First-principles data

ZnCa (No. 63) / r2SCAN / width of the hyperbolic range of photon energy: 0.00 eV / chroma C*: 6 / lightness L*: 88 / redness a*: 0.00 / yellowness b*: 5 / least plasma energy over polarisations: 3.72 eV
TiHfN (No. 65) / r2SCAN / width of the hyperbolic range of photon energy: 0.00 eV / chroma C*: 1 / lightness L*: 74 / redness a*: 0.00 / yellowness b*: 0.0 / least plasma energy over polarisations: 2.90 eV
D03 GaFe$_{3}$ / r2SCAN / width of the hyperbolic range of photon energy: 0.00 eV / chroma C*: 6 / lightness L*: 79.7 / redness a*: -1 / yellowness b*: 6 / least plasma energy over polarisations: 6.48 eV
SnHf$_{2}$N MAX phase / r2SCAN / width of the hyperbolic range of photon energy: 0.00 eV / chroma C*: 4 / lightness L*: 79 / redness a*: -4 / yellowness b*: -2 / least plasma energy over polarisations: 3.79 eV
Ta$_{3}$Sb (No. 223) / r2SCAN / width of the hyperbolic range of photon energy: 0.00 eV / chroma C*: 4 / lightness L*: 78 / redness a*: 2 / yellowness b*: -3 / least plasma energy over polarisations: 2.61 eV
Bi$_{2}$SnZn (No. 122) / r2SCAN+rVV10 / width of the hyperbolic range of photon energy: 0.00 eV / chroma C*: 3 / lightness L*: 70 / redness a*: -2 / yellowness b*: -2 / share of sunlight that a flat surface absorbs: 54 %
Hf2Se (Pnnm) / r2SCAN / width of the hyperbolic range of photon energy: 0.00 eV / chroma C*: 2 / lightness L*: 76 / redness a*: -1 / yellowness b*: 1 / least plasma energy over polarisations: 1.58 eV
TaHfAs (No. 62) / r2SCAN / width of the hyperbolic range of photon energy: 0.00 eV / chroma C*: 3 / lightness L*: 77.6 / redness a*: -1 / yellowness b*: 3 / least plasma energy over polarisations: 3.00 eV
SnLaGe (No. 63) / r2SCAN / width of the hyperbolic range of photon energy: 0.00 eV / chroma C*: 3 / lightness L*: 75 / redness a*: 0.00 / yellowness b*: 3.3 / least plasma energy over polarisations: 1.54 eV
UYB$_{8}$ (No. 65) / r2SCAN / width of the hyperbolic range of photon energy: 0.00 eV / chroma C*: 8 / lightness L*: 72.8 / redness a*: 3 / yellowness b*: 8 / least plasma energy over polarisations: 1.73 eV
ZrHf$_{4}$C$_{4}$ (No. 2) / r2SCAN / width of the hyperbolic range of photon energy: 0.00 eV / chroma C*: 1 / lightness L*: 71.5 / redness a*: -1 / yellowness b*: 1 / least plasma energy over polarisations: 2.24 eV
MnFeAl (P63/mmc) / r2SCAN+rVV10 / width of the hyperbolic range of photon energy: 0.00 eV / chroma C*: 3 / lightness L*: 77 / redness a*: 0.00 / yellowness b*: 3 / least plasma energy over polarisations: 4.62 eV
Co$_{6}$Si$_{2}$B (No. 189) / r2SCAN / width of the hyperbolic range of photon energy: 0.00 eV / chroma C*: 4 / lightness L*: 76 / redness a*: 1 / yellowness b*: 4 / least plasma energy over polarisations: 0.75 eV
InBiO$_{4}$ (No. 65) / r2SCAN+rVV10 / width of the hyperbolic range of photon energy: 0.00 eV / chroma C*: 1 / lightness L*: 50 / redness a*: 1 / yellowness b*: 0.0 / share of sunlight that a flat surface absorbs: 81 %
Hf3Si (P42/n) / r2SCAN / width of the hyperbolic range of photon energy: 0.00 eV / chroma C*: 5 / lightness L*: 77 / redness a*: 0.00 / yellowness b*: 5 / least plasma energy over polarisations: 1.30 eV
ScPtP (Pnma) / r2SCAN / width of the hyperbolic range of photon energy: 0.00 eV / chroma C*: 2 / lightness L*: 76 / redness a*: -1 / yellowness b*: 1 / share of sunlight that a flat surface absorbs: 52 %